compound & symmetry & experimental value & functional & result \\
\hline
AgAuF$_{5}$ & C2/c & - & r2SCAN meta-GGA & theoretical minimum direct band gap 0.65 eV \\
Hf(AsO$_{4}$)Cl & C2/c & - & HSE06 hybrid DFT & theoretical minimum direct band gap 5.97 eV \\
Sb2O3 & P63 & Sb2O3 (orthorhombic, Pccn): optical gap = 3.3 eV & DFT (PBE) & theoretical minimum direct band gap 3.44 eV \\
KLaMgSb$_{2}$ & P3m1 & - & r2SCAN meta-GGA & theoretical minimum direct band gap 1.46 eV \\
RbF·H$_{2}$O & Pnma & - & r2SCAN+rVV10 & theoretical minimum direct band gap 6.31 eV \\
Be4OF6 & R3 & - & r2SCAN+rVV10 & theoretical minimum direct band gap 9.56 eV \\
HfSe$_{2}$S & P2$_{1}$/m & - & HSE06 hybrid DFT & theoretical minimum direct band gap 1.27 eV; theoretical energy gap including spin-orbit interaction 1.03 eV \\
K$_{2}$TaSbO$_{6}$ & C2/m & - & r2SCAN meta-GGA & theoretical minimum direct band gap 4.05 eV \\